Calculated properties

r2SCAN run on monoclinic MgCu5S6 (No. 8), Al_Cu (site 1 of 5), 20% Al-doped finished: density of states within about 0.4 eV of the Fermi level = 0.611 states/eV per atom
PBE run on tetragonal Ba2TaSnO6 (No. 123) finished: density of states within about 0.4 eV of the Fermi level = 0.092 states/eV per atom
PBE run on hexagonal TiAs (No. 194), Hf_Ti, 1/16 substitution finished: density of states within about 0.4 eV of the Fermi level = 0.542 states/eV per atom
PBEsol run on tetragonal KFe2As2 (No. 139) finished: density of states within about 0.4 eV of the Fermi level = 0.783 states/eV per atom, spin polarisation near the Fermi level = -54.44 %, largest spin moment on one atom = 0.813 μB
MS2 run on BaFe2Al9 (P6/mmm), neutral Al vacancy (10-fold site), 24-atom cell finished: density of states within about 0.4 eV of the Fermi level = 0.488 states/eV per atom
PBEsol run on Co2NiAl (I4/mmm) finished: density of states within about 0.4 eV of the Fermi level = 1.189 states/eV per atom, spin polarisation near the Fermi level = -53.42 %, largest spin moment on one atom = 1.110 μB
LDA run on orthorhombic RuCu3Al8 (No. 21) finished: density of states within about 0.4 eV of the Fermi level = 0.396 states/eV per atom
r2SCAN run on orthorhombic Mn3Fe3Ge2 (No. 38) finished: density of states within about 0.4 eV of the Fermi level = 0.719 states/eV per atom, spin polarisation near the Fermi level = -24.73 %, largest spin moment on one atom = 2.876 μB
r2SCAN+rVV10 run on trigonal TaSnSe4 (No. 164), As_Se (next to 3 Ta), 25% As-doped finished: density of states within about 0.4 eV of the Fermi level = 0.237 states/eV per atom
r2SCAN run on tetragonal Ti5NbRu6 (No. 139), Ti_Ru^{0} (next to 2 Nb and 6 Ti), calculated in a cell of 24 atoms (remark: doubtful) finished: density of states within about 0.4 eV of the Fermi level = 0.433 states/eV per atom
rSCAN run on hexagonal InFeO3 (No. 194), Fe_In^{0}, calculated in a cell of 30 atoms finished: density of states within about 0.4 eV of the Fermi level = 0.292 states/eV per atom, spin polarisation near the Fermi level = 2.28 %, net spin moment of the cell = 33.25 μB, largest spin moment on one atom = 4.079 μB
RPBE run on orthorhombic HfB2 (No. 65) finished: density of states within about 0.4 eV of the Fermi level = 0.094 states/eV per atom
optB88-vdW run on trigonal ordered Bi2Te0.5Se0.5 (No. 164), Br_Te, 16.7% Br-doped (remark: doubtful) finished: density of states within about 0.4 eV of the Fermi level = 0.421 states/eV per atom
PBE run on Sr3NbO4 (Pm-3m) finished: density of states within about 0.4 eV of the Fermi level = 0.485 states/eV per atom
r2SCAN run on rhombohedral SnSb2S2Te2 (No. 166), Ag_Sn, 14.3% Ag-doped finished: density of states within about 0.4 eV of the Fermi level = 0.312 states/eV per atom
PBE+D3(BJ) run on 1T-TaSe2, P_Se, 12.5% P-doped, under -2.25% (0001) epitaxial strain finished: density of states within about 0.4 eV of the Fermi level = 0.442 states/eV per atom
GFN1-xTB (tight binding) run on Chevrel-phase Mo6TlSe8, Br_Se (3-fold site), 1/16 substitution finished: density of states within about 0.4 eV of the Fermi level = 0.756 states/eV per atom
r2SCAN run on hexagonal TaPbS2 (No. 194), Sb_Pb, 1/8 substitution finished: density of states within about 0.4 eV of the Fermi level = 0.284 states/eV per atom
r2SCAN run on B1 GeC finished: density of states within about 0.4 eV of the Fermi level = 0.326 states/eV per atom
PBEsol run on SrPdCdGa2 (Cmme) finished: density of states within about 0.4 eV of the Fermi level = 0.510 states/eV per atom
vdW-DF-cx run on monoclinic NbSSe (No. 6) (remark: doubtful) finished: density of states within about 0.4 eV of the Fermi level = 0.650 states/eV per atom
rVV10 run on PbSi2Ge3 (P3m1), under +0.75% of biaxial strain in the (0001) plane ({111} on the underlying cubic axes) finished: density of states within about 0.4 eV of the Fermi level = 0.179 states/eV per atom
PW91 run on tetragonal Li2GaPTe (No. 123), Ge_P, 1/5 substitution (remark: doubtful) finished: density of states within about 0.4 eV of the Fermi level = 0.238 states/eV per atom
PBE run on L12 ScAl3 (Pm-3m), neutral N interstitial, 32-atom cell finished: density of states within about 0.4 eV of the Fermi level = 0.355 states/eV per atom